Computed values

olivine magnesium orthosilicate, temperature: 300; r2SCAN meta-GGA; lattice contribution to the thermal conductivity at 300 K, maximized over direction (Boltzmann equation, r2SCAN functional): 13.97 W/m-K; directionally averaged lattice thermal conductivity κ_l at 300 K for a monoisotopic composition (Peierls–Boltzmann equation, r2SCAN): 11.07 W/m-K; relative weight of four-phonon processes in the scattering of heat-conducting phonons at 300 K (r2SCAN Boltzmann transport): 4.1 %; phonon MFP at 50% of cumulative κ_L at 300 K from the Boltzmann transport equation with r2SCAN: 30.0 nm; a-axis lattice thermal conductivity at 300 K (r2SCAN, phonon BTE): 6.54 W/m-K; κ_lat,b (300 K, BTE, r2SCAN): 12.09 W/m-K [lab value: thermal conductivity 5.12 W/(m K) (forsterite, average over directions)]